First-principles data

At the HISS level, O vacancy in the vicinity of the a-Al2O3/a-ZrO2 interface (d = 2.0 Å from interface 2 into a-Al2O3, first shell 3 Al / 1 Zr) (remark: one site in one model; shallow levels aren't counted; includes a wider rearrangement of the stack; a lower structure may be missing) shows a stable charge with the Fermi level at the VBM of amorphous ZrO2 of 2 e and a stable charge with the Fermi level at the CBM of amorphous ZrO2 of 0.00 e.